{"formula": "Ti5Ga4", "sg": "P63/mcm", "xc": "r²SCAN", "ε1 at 633 nm": -0.25, "imaginary part of the dielectric function at 633 nm": 18}
{"formula": "Pd2Ti3Si3", "sg": "Cmcm, no. 63", "xc": "r²SCAN", "palladium electric field gradient (Vzz) [×10²¹ V/m²]": -2.41, "electric field gradient asymmetry η at the palladium nucleus": 0.01, "absolute value of eQV_zz/h at the palladium nucleus [MHz]": 38.5, "highest pure quadrupole resonance frequency of palladium [MHz]": 11.5}
{"formula": "Ho2PmLi3Te6", "sg": "C2/m, no. 12", "xc": "r2SCAN+rVV10", "⟨V_Bader⟩(Li) [Å^3]": 4.3, "⟨V_Bader⟩(Pm) [Å^3]": 20.2, "⟨V_Bader⟩(Ho) [Å^3]": 17.2, "⟨V_Bader⟩(Te) [Å^3]": 45.9}
{"formula": "Ga2VZr6", "sg": "P-62m, no. 189", "xc": "r²SCAN", "Zr 4d orbital occupancy per atom": 3.0, "zirconium 4d band centre (filled states only, Fermi level at zero) [eV]": -1.44, "V 3d orbital occupancy per atom": 3.9, "vanadium 3d band centre (filled states only, Fermi level at zero) [eV]": -1.36, "Ga 4s orbital occupancy per atom": 1.2, "gallium 4s band centre (filled states only, Fermi level at zero) [eV]": -6.45}
{"formula": "La2Pt8Si", "sg": "Amm2", "xc": "r²SCAN", "imaginary part of the dielectric constant due to interband transitions at 3 eV": 14, "imaginary part of the dielectric constant due to interband transitions at 5 eV": 7.2}
{"formula": "In2Ag3Sr2", "sg": "Cmcm, no. 63", "xc": "r²SCAN", "λ_dip (reflectance) [nm]": 670, "minimum reflectance of the dip [%]": 54}
{"formula": "ordered Ba0.5Sr0.5AgBi", "sg": "P-3m1, no. 164", "xc": "r2SCAN+rVV10", "D(EF) with spin-orbit interaction [per eV per atom]": 0.011}
{"formula": "Zn5Au12Cu2", "sg": "C2/m, no. 12", "xc": "r²SCAN", "E_form [eV/atom]": -0.11}